Compound & System & Functional & Attractive force drawing N back to the surface after 3.53 fs [eV/Å] & Attractive force drawing N back to the surface after 7.41 fs [eV/Å] & Attractive force drawing N back to the surface after 11.01 fs [eV/Å] & Attractive force drawing N back to the surface after 15.86 fs [eV/Å] & Attractive force drawing N back to the surface after 21.78 fs [eV/Å] & Attractive force drawing N back to the surface after 27.89 fs [eV/Å] \\
\hline
TiN(111), with a full layer of F in the places of the next N & recoil ejection of N from the surface, kick along the outward normal to the N atom, which has 6 N-Ti bonds to the surface and lies 2.45 Å below the highest atom, 0.93 nm² cell at 0 K, one trajectory after a recoil of 17.59 eV & r²SCAN molecular dynamics & 6.49 & 5.18 & 4.39 & 5.78 & 3.96 & 2.78 \\